Calculated properties

Q: What does Boltzmann equation in PET-OMat, on a structure that the potential relaxed and DFT didn't give for O3PbV in P4mm (temperature: 300)?
A: The direction-averaged lattice thermal conductivity at 300 K from the phonon BTE with a machine-learning interatomic potential is 5.99 W/m-K, the phonon thermal conductivity in the direction of highest conductivity at 300 K from Boltzmann transport calculations with an ML potential is 7.07 W/m-K, the MLIP-BTE phonon thermal conductivity at 300 K, minimised over all directions is 3.83 W/m-K, the κ_L,max/κ_L,min at 300 K (MLIP, BTE) is 1.84, the mean phonon thermal conductivity κ_ph at 300 K for isotopically pure material (Boltzmann transport, machine-learned force field) is 6.00 W/m-K and the MLIP-predicted mean relative line width of the phonon modes at 300 K from the Peierls-Boltzmann equation is 2.71 %.

Task: estimate the Boltzmann equation in PET-MAD, on a structure that the potential relaxed and DFT didn't result for As4CsCu4InSe12Sn in I-4 (temperature: 300).
Answer: direction-averaged lattice thermal conductivity at 300 K from the phonon BTE with a machine-learning interatomic potential 0.89 W/m-K, phonon thermal conductivity in the direction of highest conductivity at 300 K from Boltzmann transport calculations with an ML potential 0.94 W/m-K, MLIP-BTE phonon thermal conductivity at 300 K, minimised over all directions 0.80 W/m-K, κ_L,max/κ_L,min at 300 K (MLIP, BTE) 1.17, mean phonon thermal conductivity κ_ph at 300 K for isotopically pure material (Boltzmann transport, machine-learned force field) 0.90 W/m-K and MLIP-predicted mean relative line width of the phonon modes at 300 K from the Peierls-Boltzmann equation 3.80 %

Task: estimate the Boltzmann equation in PET-MAD, on a structure that the potential relaxed and DFT didn't result for B4GaN5 in P3 (temperature: 300, grain: 20).
Answer: direction-averaged lattice thermal conductivity at 300 K from the phonon BTE with a machine-learning interatomic potential 24.77 W/m-K, phonon thermal conductivity in the direction of highest conductivity at 300 K from Boltzmann transport calculations with an ML potential 30.00 W/m-K, MLIP-BTE phonon thermal conductivity at 300 K, minimised over all directions 14.31 W/m-K, κ_L,max/κ_L,min at 300 K (MLIP, BTE) 2.10, mean phonon thermal conductivity κ_ph at 300 K for isotopically pure material (Boltzmann transport, machine-learned force field) 26.98 W/m-K and MLIP-predicted mean relative line width of the phonon modes at 300 K from the Peierls-Boltzmann equation 0.38 %

Task: estimate the Boltzmann equation in PET-MAD, on a structure that the potential relaxed and DFT didn't result for GeP2SeZn2 in I-4m2 (temperature: 300).
Answer: direction-averaged lattice thermal conductivity at 300 K from the phonon BTE with a machine-learning interatomic potential 23.03 W/m-K, phonon thermal conductivity in the direction of highest conductivity at 300 K from Boltzmann transport calculations with an ML potential 26.36 W/m-K, MLIP-BTE phonon thermal conductivity at 300 K, minimised over all directions 16.37 W/m-K, κ_L,max/κ_L,min at 300 K (MLIP, BTE) 1.61, mean phonon thermal conductivity κ_ph at 300 K for isotopically pure material (Boltzmann transport, machine-learned force field) 25.16 W/m-K and MLIP-predicted mean relative line width of the phonon modes at 300 K from the Peierls-Boltzmann equation 0.76 %

Q: What does Boltzmann equation in PET-OMat, on a structure that the potential relaxed and DFT didn't give for Gd2Sn2O7 in Fd-3m (temperature: 300)?
A: The direction-averaged lattice thermal conductivity at 300 K from the phonon BTE with a machine-learning interatomic potential is 3.04 W/m-K, the phonon thermal conductivity in the direction of highest conductivity at 300 K from Boltzmann transport calculations with an ML potential is 3.04 W/m-K, the MLIP-BTE phonon thermal conductivity at 300 K, minimised over all directions is 3.04 W/m-K, the κ_L,max/κ_L,min at 300 K (MLIP, BTE) is 1.00, the mean phonon thermal conductivity κ_ph at 300 K for isotopically pure material (Boltzmann transport, machine-learned force field) is 3.06 W/m-K and the MLIP-predicted mean relative line width of the phonon modes at 300 K from the Peierls-Boltzmann equation is 4.01 %.

Task: estimate the Boltzmann equation in PET-MAD, on a structure that the potential relaxed and DFT didn't result for CaLiN in Pna21 (temperature: 300).
Answer: direction-averaged lattice thermal conductivity at 300 K from the phonon BTE with a machine-learning interatomic potential 2.36 W/m-K, phonon thermal conductivity in the direction of highest conductivity at 300 K from Boltzmann transport calculations with an ML potential 2.86 W/m-K, MLIP-BTE phonon thermal conductivity at 300 K, minimised over all directions 1.71 W/m-K, κ_L,max/κ_L,min at 300 K (MLIP, BTE) 1.67, mean phonon thermal conductivity κ_ph at 300 K for isotopically pure material (Boltzmann transport, machine-learned force field) 2.37 W/m-K and MLIP-predicted mean relative line width of the phonon modes at 300 K from the Peierls-Boltzmann equation 3.55 %

Task: estimate the Boltzmann equation in PET-MAD, on a structure that the potential relaxed and DFT didn't result for Ag2GeSe4Zn in I-4 (temperature: 300).
Answer: direction-averaged lattice thermal conductivity at 300 K from the phonon BTE with a machine-learning interatomic potential 0.59 W/m-K, phonon thermal conductivity in the direction of highest conductivity at 300 K from Boltzmann transport calculations with an ML potential 0.63 W/m-K, MLIP-BTE phonon thermal conductivity at 300 K, minimised over all directions 0.52 W/m-K, κ_L,max/κ_L,min at 300 K (MLIP, BTE) 1.20, mean phonon thermal conductivity κ_ph at 300 K for isotopically pure material (Boltzmann transport, machine-learned force field) 0.60 W/m-K and MLIP-predicted mean relative line width of the phonon modes at 300 K from the Peierls-Boltzmann equation 6.01 %

Q: What does Boltzmann equation in PET-MAD, on a structure that the potential relaxed and DFT didn't give for NaCoGe2O6 in P-31m (temperature: 300)?
A: The direction-averaged lattice thermal conductivity at 300 K from the phonon BTE with a machine-learning interatomic potential is 14.69 W/m-K, the phonon thermal conductivity in the direction of highest conductivity at 300 K from Boltzmann transport calculations with an ML potential is 21.10 W/m-K, the MLIP-BTE phonon thermal conductivity at 300 K, minimised over all directions is 1.88 W/m-K, the κ_L,max/κ_L,min at 300 K (MLIP, BTE) is 11.25, the mean phonon thermal conductivity κ_ph at 300 K for isotopically pure material (Boltzmann transport, machine-learned force field) is 14.98 W/m-K and the MLIP-predicted mean relative line width of the phonon modes at 300 K from the Peierls-Boltzmann equation is 1.39 %.